{"formula": "the product complex of the gas-phase reaction HfCl4 + Si(OSiH3)3 → HfCl3 + SiCl(OSiH3)3", "case": "doublet; second reactant: a molecular model of an E′ centre, which is a threefold Si with an unpaired electron; surface modeled: silica", "xc": "ωB97X-D3(BJ)", "S − ΣS(free reactants) at 298 K, 1 bar [J/(mol K)]": -186.2, "d(Hf–O) of the additional bond between the reactants [Å]": 2.27, "Mayer bond order of the extra hafnium–oxygen bond connecting the two reactant fragments": 0.31, "q_Hirshfeld (first reactant fragment) [e]": -0.25, "fragment spin population of reactant 1": 0.90}
{"formula": "intermediate of the gas-phase ligand exchange TiF4 + Al(N(CH3)2)3 → Ti(N(CH3)2)F3 + Al(N(CH3)2)2F", "case": "in the singlet state, with the new bonds and those yet to be cleaved", "xc": "ωB97X-D3(BJ)", "S − ΣS(free reactants) at 298 K, 1 bar [J/(mol K)]": -182.5, "d(Ti–N) of the additional bond between the reactants [Å]": 2.25, "Mayer bond order of the extra titanium–nitrogen bond connecting the two reactant fragments": 0.48, "q_Hirshfeld (first reactant fragment) [e]": -0.27}
{"formula": "intermediate structure in the gas-phase conversion of RhH(CO)3 and H2 into RhH3(CO)3 by oxidative addition", "case": "in the singlet state, with the new bonds and those yet to be cleaved", "xc": "ωB97X-D3(BJ)", "S − ΣS(free reactants) at 298 K, 1 bar [J/(mol K)]": -113.3, "q_Hirshfeld (first reactant fragment) [e]": -0.01}
{"formula": "the reactant complex of the gas-phase oxidative addition Ir(C2H4)Cp + H2O → IrH(C2H4)Cp(OH)", "case": "singlet", "xc": "ωB97X-D3(BJ)", "S − ΣS(free reactants) at 298 K, 1 bar [J/(mol K)]": -148.3, "q_Hirshfeld (first reactant fragment) [e]": -0.21}
{"formula": "reactant complex of the gas-phase oxidative addition Ir(C2H4)Cp + CH3CH2I → Ir(C2H4)(C2H5)CpI", "case": "in the singlet electronic state", "xc": "ωB97X-D3(BJ)", "S − ΣS(free reactants) at 298 K, 1 bar [J/(mol K)]": -177.5, "q_Hirshfeld (first reactant fragment) [e]": -0.21}
{"formula": "reactant-complex minimum on the gas-phase potential energy surface for C6H5NH2 + Si(OH)(OSiH3)3 → H2O + Si(OSiH3)3(NHC6H5)", "case": "singlet; second reactant: a molecular model of a lone silanol; surface modeled: silica", "xc": "ωB97X-D3(BJ)", "S − ΣS(free reactants) at 298 K, 1 bar [J/(mol K)]": -194.2, "q_Hirshfeld (first reactant fragment) [e]": 0.10}
{"formula": "the reactant complex of the gas-phase protolysis RhCl3 + CH3OH → Rh(CH3O)Cl2 + HCl", "case": "singlet", "xc": "ωB97X-D3(BJ)", "remark": "a ground state's spin is unsure", "S − ΣS(free reactants) at 298 K, 1 bar [J/(mol K)]": -155.4}
{"formula": "intermediate of the gas-phase reaction HfI4 + HOSiH2OSiH2OH → Hf(OSiH2OSiH2OH)I3 + HI", "case": "singlet, whose only reacting bonds are the old Hf-I and the old H-O and the new Hf-O and the new H-O; path: proton relay through the neighboring OH; second reactant: a molecular model of a pair of neighbouring silanols; surface modeled: silica", "xc": "ωB97X-D3(BJ)", "S − ΣS(free reactants) at 298 K, 1 bar [J/(mol K)]": -191.4, "d(I–H) of the additional bond between the reactants [Å]": 2.29, "Mayer bond order of the extra iodine–hydrogen bond connecting the two reactant fragments": 0.27, "q_Hirshfeld (first reactant fragment) [e]": -0.21}